scandium digermanide (Cmcm, #63), (001) slab, slab thickness = 5.7 Å
functional: DFT (PBEsol)
density of states within about 0.2 eV of the Fermi energy: 0.741 states/eV per atom

SnGe15 (P-42m, #111), indium-on-germanium substitution (InGe) (site 1 of 6), 3.33% In-doped
functional: HSE06 hybrid DFT
density of states within about 0.4 eV of the Fermi energy: 0.089 states/eV per atom